Calculated properties

With DFT-r2SCAN, we obtain for BaSr3N2H2 [Cm] an E_above_hull of 11 meV atom⁻¹, a cohesive energy of the solid of 3.44 eV/atom and a mass density of 4.30 g/cm³.
Calculations on K₂Hg₂SO₃Cl₄ [No. 11] with DFT-r2SCAN yield an E_above_hull of 36 meV atom⁻¹, a cohesive energy of the solid of 3.03 eV/atom, a mass density of 4.21 g/cm³ and a heat of formation with spin-orbit effects included of -1.419 eV/atom.